We ran r²SCAN on ordered Zr0.5Ti0.5Ni (space group No. 38) and found that its density is 7.05 g/cm³, its energy above competing phases is 39 meV/atom, its cohesive energy is 5.31 eV/atom and its states at Fermi level is 0.55 per eV per atom.

We ran r²SCAN on Cu3Nb7O19 (space group P63/m) and found that its net moment is 0.00 μB/atom.